According to DFT (LDA), the (10-10) surface of VMoN2 (P63/mmc) (4.8 Å film) has a work function of 5.1 eV. According to DFT (LDA), NaZn2Ga2(100) surface (#139) (7.9 Å thick film) has a density of states within about 0.2 eV of the Fermi level of 0.490 states/eV per atom.